Simulation summary

formula; symmetry; functional; remark; excess enthalpy over a mechanical mixture of P42/mnm SnO₂ and P42/mnm GeO₂ [meV atom⁻¹]
SnGeO4; I41md; PBEsol+D3(BJ); doubtful: it includes the strain energy of another functional's geometry; 43.93